First-principles data

| Compound | Case | Functional | Remark | d_min(Fe–Te), q = 0 [Å] | off-center distance of the Fe dopant, charge state 0 [Å] | d_min(Fe–Te), q = -1 [Å] | off-center distance of the Fe dopant, charge state -1 [Å] |
|---|---|---|---|---|---|---|---|
| monoclinic arsenic telluride | substitutional Fe on the As site, on the 4i site with 6 Te neighbours at a mean 2.88 Å | DFT-HSE06 | this charge state isn't settled | 2.61 | 0.14 | 2.75 | 0.11 |